DFT results

Within rev-vdW-DF2, the sublimation 1/2 Mg2(C8H11N2)2(tBu)2(s) → MgC12H20N2(g) (C8H11N2 has SMILES CC(C)N=Cc1ccc[n-]1) (molecular crystal, SG P-1, 1 f.u./primitive cell) (remark: this method missed its lab check on differences between like compounds) is found to have a ZPE(gas) − ZPE(crystal) of -3.6 kJ mol⁻¹.
Within rev-vdW-DF2, the sublimation Mg2(C9H20NSi)4(s) → Mg2(C9H20NSi)4(g) (C9H20NSi has SMILES C[Si](C)(C)[N-]C1CCCCC1) (molecular crystal, SG P-1, 1 f.u./primitive cell) (remark: this method missed its lab check on differences between like compounds) is found to have a ZPE(gas) − ZPE(crystal) of -0.1 kJ mol⁻¹.
the sublimation In2(dmae)2(Me)4(s) → In2(dmae)2(Me)4(g) (molecular crystal, space group Pna21) was studied in rev-vdW-DF2 (remark: this method missed its lab check on differences between like compounds), where its ZPE(gas) − ZPE(crystal) equals -3.9 kJ mol⁻¹.
Within rev-vdW-DF2, solid Fe(C9H10BN6)2 (C9H10BN6 has SMILES c1cnn([BH-](n2cccn2)n2cccn2)c1) (molecular crystal, space group P42/ncm, 4 formula units per primitive cell) (remark: this method missed its lab check on differences between like compounds) is found to have a ZPE(gas) − ZPE(crystal) of -2.0 kJ mol⁻¹.